| crystal | symmetry | method | result | experimental value |
|---|---|---|---|---|
| rutile titania | No. 136 | CHGNet 0.3.0 (machine-learned potential) | elastic modulus C<sub>44</sub> 92.00 GPa; polycrystalline Poisson's ratio ν (Hill average) 0.300 | C44 = 125 GPa (rutile, single crystal, 293 K), Poisson's ratio = 0.27 (rutile, ceramic, fully dense) |
| Al<sub>2</sub>V<sub>3</sub>Ti<sub>3</sub>C<sub>4</sub> | No. 156 | MACE-MPA-0 (machine-learned potential) | elastic modulus C<sub>44</sub> 133.2 GPa; polycrystalline Poisson's ratio ν (Hill average) 0.236; v<sub>L</sub> (polycrystal) 8.861 km/s; shear sound speed (polycrystalline) 5.208 km/s; Debye temperature (elastic) 756.2 K | - |